First-principles data

compound	functional	lattice thermal conductivity in its best direction at 300 K by the Boltzmann equation in r2SCAN [W/(m K)]	rise in the lattice thermal conductivity in r2SCAN at 300 K with one isotope of each element [%]
chalcopyrite CuBSe₂	DFT (r2SCAN)	7.93	3.6
arsenopyrite-type RhP₂	DFT (r2SCAN)	46.21	0